DFT results

crystal, space group, system, theory, remark, result
β-Ga2O3, C2/m, "W on Ga's site, octahedral Ga site, charge +3, no free-carrier scattering, 1e20 defects/cm³", r2SCAN + T-matrix and Boltzmann transport, this method missed its lab check on dopants that give free carriers; the change in the bonds probably reaches beyond the atoms calculated; the longest shear waves are probably too slow, mean phonon-defect scattering rate from the mass change alone (1 THz) 0.25 ns⁻¹
indium gallium zinc oxide (ZnInGaO4), "R3m, no. 160", "Li-for-Ga substitution, ordered model, charge -2, no free-carrier scattering, 1e20 defects/cm³", PBEsol (partly with r2SCAN force constants) + T-matrix and Boltzmann transport, "the same calculation in r2SCAN missed its lab check on dopants that give free carriers; the real, disordered material conducts heat much less well", mean phonon-defect scattering rate from the mass change alone (0.5 THz) 0.0049 ns⁻¹; mean phonon-defect scattering rate from the mass change alone (1 THz) 0.072 ns⁻¹; mean phonon-defect scattering rate from the mass change alone (1.5 THz) 0.36 ns⁻¹; mean phonon-defect scattering rate from the mass change alone (2 THz) 0.95 ns⁻¹; mean phonon-defect scattering rate from the mass change alone (3 THz) 2.0 ns⁻¹; mean phonon-defect scattering rate from the mass change alone (4 THz) 6.1 ns⁻¹
beta-silicon carbide, -, "Pd-for-Si substitution, charge +2, no free-carrier scattering, 1e20 defects/cm³", PBEsol (partly with r2SCAN force constants) + T-matrix and Boltzmann transport, "the same calculation in r2SCAN missed its lab check on dopants that give free carriers; from a small supercell, whose images affect the defect strongly", mean phonon-defect scattering rate from the mass change alone (2 THz) 0.75 ns⁻¹; mean phonon-defect scattering rate from the mass change alone (3 THz) 6.0 ns⁻¹; mean phonon-defect scattering rate from the mass change alone (4 THz) 42 ns⁻¹; mean phonon-defect scattering rate from the mass change alone (6 THz) 280 ns⁻¹; mean phonon-defect scattering rate from the mass change alone (8 THz) 78 ns⁻¹; mean phonon-defect scattering rate from the mass change alone (12 THz) 60 ns⁻¹
wurtzite aluminum nitride, "P63mc, no. 186", "Sb-for-Al substitution, charge -2, no free-carrier scattering, 1e20 defects/cm³", HSE06 (partly with r2SCAN force constants) + T-matrix and Boltzmann transport, "the same calculation in r2SCAN missed its lab check on dopants that give free carriers; from a small supercell, whose images affect the defect strongly", mean phonon-defect scattering rate from the mass change alone (2 THz) 2.1 ns⁻¹; mean phonon-defect scattering rate from the mass change alone (3 THz) 19 ns⁻¹; mean phonon-defect scattering rate from the mass change alone (4 THz) 180 ns⁻¹; mean phonon-defect scattering rate from the mass change alone (6 THz) 140 ns⁻¹; mean phonon-defect scattering rate from the mass change alone (8 THz) 59 ns⁻¹; mean phonon-defect scattering rate from the mass change alone (12 THz) 70 ns⁻¹